First-principles data

crystal  case  functional  remark  initial-state In 1s binding-energy shift (relative to its element's mean in the defect-free film) [eV]  initial-state In 1s binding-energy shift (relative to the same atom without the defect) [eV]
amorphous In-Zn oxide (In:Zn = 5:1)  In atom (bonded to 5 O; 2.86 Å from the defect) at an O vacancy holding two H (charge +2; as one H on metal and a hydroxyl; the missing O was bonded to 3 In; nearest metals In at 2.0 Å, In at 2.3 Å, In at 2.7 Å, Zn at 2.8 Å and In at 3.5 Å)  r²SCAN  not checked against measurements; a learned potential made the glass; without the cell's charged background, about 0.2 eV higher per unit of positive charge; with the core hole its sign may differ  0.24  0.54
In2O3 (amorphous)  In atom (bonded to 6 O; 3.58 Å from the defect) at interstitial H (charge -1; as a hydroxyl; nearest metals In at 2.5 Å, In at 2.6 Å, In at 2.8 Å, In at 2.9 Å and In at 3.3 Å)  r²SCAN  not checked against measurements; a learned potential made the glass; it may ionize in a larger cell; metals trap two of the electrons, and in HSE06 such forms are almost never as stable as charge +1; without the cell's charged background, about 0.2 eV higher per unit of positive charge; with the core hole its sign may differ  -0.35  -0.02
amorphous 3:2:1 indium-gallium-zinc oxide  In atom (bonded to 5 O and 1 H; to 6 O without the defect; 1.91 Å from the defect) at an O vacancy with one H 6.8 Å away (charge +1; as H on metal; the missing O was bonded to 2 In, 1 Ga and 1 Zn; the metals nearest to the vacant site are Zn at 1.9 Å, In at 1.9 Å, Ga at 2.3 Å, In at 2.5 Å and In at 3.4 Å)  r²SCAN  not checked against measurements; a learned potential made the glass; includes a lasting rearrangement of the glass; without the cell's charged background, about 0.2 eV higher per unit of positive charge; with the core hole its sign may differ  0.11  0.14
amorphous indium-zinc oxide (1:1 In:Zn)  In atom (bonded to 6 O; 3.46 Å from the defect) at interstitial H (charge -1; as H on metal; nearest metals In at 1.9 Å, Zn at 2.0 Å, In at 2.2 Å, In at 3.0 Å and In at 3.4 Å)  r²SCAN  not checked against measurements; a learned potential made the glass; usually not the lowest form at this charge; includes a lasting rearrangement of the glass; without the cell's charged background, about 0.2 eV higher per unit of positive charge; with the core hole its sign may differ  -0.08  -0.01
amorphous 3:1:1 indium-gallium-zinc oxide  In atom (bonded to 6 O; 3.45 Å from the defect) at an O vacancy (charge +2; the missing O was bonded to 3 In and 1 Zn; nearest metals In at 2.2 Å, In at 2.4 Å, Zn at 2.7 Å, In at 2.7 Å and Zn at 2.9 Å)  r²SCAN  not checked against measurements; a learned potential made the glass; without the cell's charged background, about 0.2 eV higher per unit of positive charge; with the core hole its sign may differ  -0.10  0.12
amorphous indium-gallium oxide (2:1 In:Ga)  In atom (bonded to 6 O; 2.55 Å from the defect) at interstitial H (charge -1; as a hydroxyl; nearest metals In at 2.5 Å, In at 2.7 Å, In at 2.7 Å, In at 2.7 Å and In at 2.8 Å)  r²SCAN  not checked against measurements; a learned potential made the glass; metals trap two of the electrons, and in HSE06 such forms are almost never as stable as charge +1; includes a lasting rearrangement of the glass; without the cell's charged background, about 0.2 eV higher per unit of positive charge; with the core hole its sign may differ  0.36  0.15
amorphous indium-zinc oxide (1:2 In:Zn)  In atom (bonded to 5 O; to 6 O without the defect; 2.36 Å from the defect) at an O vacancy (charge +2; the missing O was bonded to 2 In and 2 Zn; nearest metals In at 2.4 Å, In at 2.4 Å, Zn at 2.5 Å, Zn at 2.5 Å and Zn at 2.8 Å)  r²SCAN  not checked against measurements; a learned potential made the glass; includes a lasting rearrangement of the glass; without the cell's charged background, about 0.2 eV higher per unit of positive charge; with the core hole its sign may differ  0.16  0.34
amorphous 5:1:3 indium-gallium-zinc oxide  In atom (bonded to 5 O; 3.29 Å from the defect) at an O vacancy with one H 2.5 Å away (charge -1; as H on metal; the missing O was bonded to 2 In, 1 Ga and 1 Zn; the metals nearest to the vacant site are In at 1.8 Å, In at 1.9 Å, In at 2.7 Å, In at 3.3 Å and Ga at 3.6 Å)  r²SCAN  not checked against measurements; a learned potential made the glass; it may ionize in a larger cell; metals trap two of the electrons, and in HSE06 such forms are almost never as stable as charge +1; without the cell's charged background, about 0.2 eV higher per unit of positive charge; with the core hole its sign may differ  0.30  -0.11
amorphous 10:1:1 indium-gallium-zinc oxide  In atom (bonded to 5 O; 3.28 Å from the defect) at an O vacancy (charge +2; the missing O was bonded to 2 In and 1 Ga; nearest metals Ga at 1.3 Å, In at 2.4 Å, In at 2.5 Å, Zn at 2.9 Å and In at 3.3 Å)  r²SCAN  not checked against measurements; a learned potential made the glass; includes a lasting rearrangement of the glass; without the cell's charged background, about 0.2 eV higher per unit of positive charge; with the core hole its sign may differ  -0.20  0.03
amorphous 3:1:2 indium-gallium-zinc oxide  In atom (bonded to 6 O; 3.97 Å from the defect) at interstitial H (charge -1; as H on metal; nearest metals In at 1.8 Å, Zn at 2.0 Å, Ga at 2.7 Å, In at 2.8 Å and Zn at 2.9 Å)  r²SCAN  not checked against measurements; a learned potential made the glass; usually not the lowest form at this charge; includes a lasting rearrangement of the glass; without the cell's charged background, about 0.2 eV higher per unit of positive charge; with the core hole its sign may differ  -0.30  -0.02
amorphous In-Ga oxide (In:Ga = 1:1)  In atom (bonded to 5 O; to 6 O without the defect; 2.53 Å from the defect) at an O vacancy (charge +2; the missing O was bonded to 3 In and 1 Ga; nearest metals In at 2.4 Å, In at 2.5 Å, Ga at 2.7 Å, In at 2.7 Å and Ga at 3.2 Å)  r²SCAN  not checked against measurements; a learned potential made the glass; the structure isn't a minimum in HSE06; without the cell's charged background, about 0.2 eV higher per unit of positive charge; with the core hole its sign may differ  -0.33  0.18
amorphous In-Zn oxide (In:Zn = 2:1)  In atom (bonded to 6 O; to 5 O without the defect; 3.40 Å from the defect) at an O vacancy holding one H (charge +1; as H on metal; the missing O was bonded to 1 In and 2 Zn; nearest metals Zn at 1.9 Å, In at 1.9 Å, Zn at 2.4 Å, In at 3.4 Å and In at 3.5 Å)  r²SCAN  not checked against measurements; a learned potential made the glass; without the cell's charged background, about 0.2 eV higher per unit of positive charge; with the core hole its sign may differ  0.43  0.01
amorphous indium-gallium oxide (1:2 In:Ga)  In atom (with a share of the trapped electrons; neighbours O at 2.09, 2.13, 2.15, 2.59 and 2.64 Å; nearest metal Ga at 2.57 Å; 3.07 Å from the defect) at an O vacancy holding one H (charge -1; as H on metal; the missing O was bonded to 1 In and 3 Ga; nearest metals Ga at 1.4 Å, Ga at 2.0 Å, Ga at 2.3 Å, In at 3.1 Å and Ga at 3.3 Å)  r²SCAN  not checked against measurements; a learned potential made the glass; metals trap two of the electrons, and in HSE06 such forms are almost never as stable as charge +1; without the cell's charged background, about 0.2 eV higher per unit of positive charge; with the core hole its sign may differ  0.09  -0.05
amorphous In-Ga-Zn oxide (In:Ga:Zn = 2:3:1)  In atom (bonded to 7 O; to 6 O without the defect; 4.00 Å from the defect) at interstitial H (charge -1; as H on metal; nearest metals Ga at 1.9 Å, In at 1.9 Å, Ga at 3.0 Å, Ga at 3.2 Å and Ga at 3.3 Å)  r²SCAN  not checked against measurements; a learned potential made the glass; usually not the lowest form at this charge; without the cell's charged background, about 0.2 eV higher per unit of positive charge; with the core hole its sign may differ  0.07  -0.02
amorphous 2:1:1 indium-gallium-zinc oxide  In atom (bonded to 6 O; 2.87 Å from the defect) at an O vacancy holding one H (charge -1; as H on metal; the missing O was bonded to 1 In, 2 Ga and 1 Zn; nearest metals Ga at 1.6 Å, Ga at 1.6 Å, Zn at 2.1 Å, In at 2.1 Å and In at 3.7 Å)  r²SCAN  not checked against measurements; a learned potential made the glass; it may ionize in a larger cell; metals trap two of the electrons, and in HSE06 such forms are almost never as stable as charge +1; without the cell's charged background, about 0.2 eV higher per unit of positive charge; with the core hole its sign may differ  0.27  0.10
amorphous In-Ga-Zn oxide (In:Ga:Zn = 1:1:2)  In atom (with a share of the trapped electrons; neighbours O at 2.12, 2.18 and 2.50 Å; nearest metal Zn at 2.68 Å; 3.03 Å from the defect) at an O vacancy holding one H (charge -1; as H on metal; the missing O was bonded to 2 In and 2 Zn; nearest metals Zn at 1.9 Å, In at 2.1 Å, Zn at 2.7 Å, In at 3.0 Å and Ga at 3.2 Å)  r²SCAN  not checked against measurements; a learned potential made the glass; metals trap two of the electrons, and in HSE06 such forms are almost never as stable as charge +1; without the cell's charged background, about 0.2 eV higher per unit of positive charge; with the core hole its sign may differ  0.64  0.54